CdMnOS (space group P4/nmm, no. 129) by GGA-PBEsol (remark: not the ground state) => R(589 nm) 19.20 %, refractive index n (λ = 589 nm) 1.923, absorption index k at 589 nm 0.988, refractive index n (λ = 193 nm) 1.722, absorption index k at 193 nm 1.320
CaSnI₄ (space group C2/m, no. 12) by TASK => harmonic average of the effective mass of holes over crystal directions 0.675 m₀